Calculated properties

| formula | space group | system | theory | remark | ΔE<sub>f</sub> [eV/atom] |
|---|---|---|---|---|---|
| GaAl3N4 | Pm | Pm order with 33% unlike pairs | LDA | doubtful: it includes the strain energy of another functional's geometry | -1.52 |
| PbGeSi<sub>14</sub> | No. 111 | - | revPBE | doubtful: it includes the strain energy of another functional's geometry | 0.09 |
| InAlN2 | P3m1 | - | PET-OMAD-S (machine-learned potential) | - | -0.65 |
| ZrNbO4 | P-4m2 | - | PBEsol | doubtful: it includes the strain energy of another functional's geometry | -2.94 |